DFT results

According to WC, Cs2FBr (Fm-3m) has a mean electron effective mass of 0.35 m_e. At the DFT (PBE) level, YNbO4 (yttrium niobate) (Cmmm) shows a mean electron effective mass of 0.90 m_e.